First-principles data

PBEsol+D3 run on strontium gold phosphide Sr2AuP (No. 225) finished: C44 = 25.99 GPa, isotropic Poisson ratio (VRH) = 0.248, polycrystalline longitudinal sound velocity = 3.800 km/s, aggregate shear-wave velocity VS = 2.200 km/s, Debye temperature from elastic constants = 248.7 K
LDA run on TiSiO4 (titanium orthosilicate) (No. 82) (remark: doubtful: it includes the strain energy of another functional's geometry) finished: E_f = -3.10 eV/atom
TASK run on vanadium rhodium antimonide VRhSb (No. 216), at p = 2.5 GPa finished: magnetization M = 0.41 μB/atom
PBEsol run on lead mercury tin selenide PbHgSn2Se4 (No. 12) finished: ⟨d⟩ from the Hg site to its 6 NNs = 2.921 Å
PET-MAD-S 1.6 (machine-learned potential) run on Sr2Ag2SiGe (P4mm) finished: bulk elastic modulus = 48 GPa
PBEsol run on lithium scandium carbide LiScC (No. 216) finished: bulk elastic modulus = 112 GPa
r2SCAN run on W4Nb3Mo (Cm), +1.5% biaxial strain in the (001) plane, other dimensions held finished: density of states within about 0.2 eV of the Fermi energy = 0.495 states/eV per atom, energy relative to the unstrained structure = 13.05 meV per atom, average in-plane stress (tensile positive) = 8.099 GPa
AM05 run on Mg3STe2 (Imm2) finished: calculated min. direct gap = 2.087 eV